With HSE06 (partly with r2SCAN force constants) + T-matrix, we obtain for Ni_i in beta-SiC (neutral) (remark: not checked against measurements) a resonant phonon-scattering frequency of 4.9 THz.